First-principles data

r2SCAN meta-GGA run on Pa₂Ta₄Al₇(0001) surface in R-3m, no. 166, slab: large finished: adsorption energy of H by r2SCAN = -0.47 eV
r2SCAN meta-GGA run on Cu in Fm-3m, (111) surface finished: adsorption energy of H by r2SCAN = -0.30 eV, adsorption energy of CO by r2SCAN = -0.94 eV, adsorption energy of H less that of CO by r2SCAN = 0.64 eV
r2SCAN meta-GGA run on Ni₂ZnGa(110) surface in P4/mmm, no. 123 finished: adsorption energy of H by r2SCAN = -0.59 eV, adsorption energy of CH3 by r2SCAN = 0.74 eV, adsorption energy of H less that of CH3 by r2SCAN = -1.33 eV
r2SCAN meta-GGA run on BaNiPdGe2 in I-4m2, (001) surface, slab: large finished: adsorption energy of H by r2SCAN = 0.06 eV
r2SCAN meta-GGA run on Ti2Cu2GeSi in I4mm, slab: large finished: adsorption energy of H by r2SCAN = -0.42 eV
r2SCAN meta-GGA run on kotulskite (palladium monotelluride) in P6₃/mmc, no. 194, (10-10)-oriented surface, slab: large finished: adsorption energy of H by r2SCAN = 0.09 eV, adsorption energy of CO by r2SCAN = -0.73 eV, adsorption energy of H less that of CO by r2SCAN = 0.82 eV
r2SCAN meta-GGA run on Zr24O7N20 in P-31m, (0001) surface, slab: large finished: adsorption energy of H by r2SCAN = 0.71 eV
r2SCAN meta-GGA run on Ni₂RhAu₂Zn₃Al(001) surface in I4mm, no. 107, slab: large finished: adsorption energy of H by r2SCAN = 0.07 eV, adsorption energy of O by r2SCAN = 2.24 eV, adsorption energy of H less that of O by r2SCAN = -2.16 eV
r2SCAN meta-GGA run on Ta5WCrC5 in Cmmm, (010) surface, slab: large finished: adsorption energy of H by r2SCAN = -0.25 eV
r2SCAN meta-GGA run on TmAl₂Ge₂(01-12) surface in P-3m1, no. 164, slab: large finished: adsorption energy of H by r2SCAN = -0.45 eV, adsorption energy of N by r2SCAN = -0.87 eV, adsorption energy of H less that of N by r2SCAN = 0.43 eV
r2SCAN meta-GGA run on SnMoO₂(001) surface in C2/m, no. 12 finished: adsorption energy of H by r2SCAN = -0.30 eV, adsorption energy of OH by r2SCAN = 0.02 eV, adsorption energy of H less that of OH by r2SCAN = -0.33 eV
r2SCAN meta-GGA run on Ir₂Sn₂Sb(0001) surface in P6₃/mmc, no. 194, slab: large finished: adsorption energy of H by r2SCAN = -0.08 eV, adsorption energy of S by r2SCAN = -0.60 eV, adsorption energy of H less that of S by r2SCAN = 0.52 eV
r2SCAN meta-GGA run on Ni18ZnGa11Al6 in Pm, (001) surface, slab: large finished: adsorption energy of H by r2SCAN = -0.45 eV, adsorption energy of Cl by r2SCAN = -1.09 eV, adsorption energy of H less that of Cl by r2SCAN = 0.63 eV
r2SCAN meta-GGA run on Ta3AlN in Cmcm, (130) surface finished: adsorption energy of H by r2SCAN = -0.95 eV
r2SCAN meta-GGA run on RhPt₂As₄P₂ in Pbca, no. 61, slab: large (remark: −0.66 eV and −0.77 eV on other faces) finished: adsorption energy of H by r2SCAN = -0.35 eV
r2SCAN meta-GGA run on delta-NiIn(110) surface finished: adsorption energy of H by r2SCAN = -0.30 eV, adsorption energy of S by r2SCAN = -1.39 eV, adsorption energy of H less that of S by r2SCAN = 1.08 eV
r2SCAN meta-GGA run on CuCdSb(210) surface in F-43m, no. 216, slab: large finished: adsorption energy of H by r2SCAN = -0.01 eV
r2SCAN meta-GGA run on CrRh₂Ir₄(0001) surface in P-31m, no. 162, slab: large finished: adsorption energy of H by r2SCAN = -0.56 eV, adsorption energy of O by r2SCAN = 0.24 eV, adsorption energy of H less that of O by r2SCAN = -0.80 eV
r2SCAN meta-GGA run on Ta2Nb3O12 in Pbcn, (100) surface finished: adsorption energy of H by r2SCAN = -0.20 eV, adsorption energy of Cl by r2SCAN = -1.82 eV, adsorption energy of H less that of Cl by r2SCAN = 1.62 eV
r2SCAN meta-GGA run on Mn₂FeGaAl₂(110) surface in Pmmm, no. 47, slab: large finished: adsorption energy of H by r2SCAN = -0.42 eV
r2SCAN meta-GGA run on Ta₄FeRu₂(001) surface in I4/mmm, no. 139, slab: large finished: adsorption energy of H by r2SCAN = -0.40 eV
r2SCAN meta-GGA run on palladium ditelluride (PdTe₂) in Pa-3, no. 205, (110)-oriented surface, slab: large finished: adsorption energy of H by r2SCAN = 0.07 eV, adsorption energy of CO by r2SCAN = -0.77 eV, adsorption energy of H less that of CO by r2SCAN = 0.84 eV
r2SCAN meta-GGA run on Mg2Ir in I4/mmm, (001) surface, slab: large finished: adsorption energy of H by r2SCAN = -0.49 eV, adsorption energy of CO by r2SCAN = -1.10 eV, adsorption energy of H less that of CO by r2SCAN = 0.61 eV
r2SCAN meta-GGA run on Ni3Ga2Ge in P-6m2, (0001) surface, slab: large finished: adsorption energy of H by r2SCAN = -0.76 eV, adsorption energy of Cl by r2SCAN = -1.23 eV, adsorption energy of H less that of Cl by r2SCAN = 0.47 eV